Computed values

Compound; Case; Theory; Remark; Defect-induced S 2p core-level binding energy shift (initial-state approximation, single atom at 4.3 Å from the defect centre, lower-valued of 2 groups there) [eV]; Initial-state S 2p BE shift due to the defect for the atom with the higher of 2 distinct values 4.3 Å from its center [eV]; Defect-induced initial-state ΔEB(S 2p) for one atom at a distance of 4.4 Å from the defect center [eV]; Defect-induced initial-state ΔEB(O 1s) for one atom at a distance of 4.7 Å from the defect center [eV]; Defect-induced initial-state ΔEB(Si 2p) for one atom at a distance of 4.9 Å from the defect center [eV]; Defect-induced initial-state ΔEB(Mo 3d) for one atom at a distance of 5.0 Å from the defect center [eV]
amorphous SiO2 on single-layer MoS2; "S vacancy with added 2 F (charge 0; 0.8 Å into the monolayer MoS2 from the interface; nearest its centre are F at 1.6 Å, S at 2.2 Å and S at 2.3 Å) in a stack"; PBEsol on HSE06+D3(BJ) geometries; "atoms' shifts narrowly missed their lab check; one small model of the interface"; 0.02; 0.14; 0.13; -0.28; -1.15; 0.10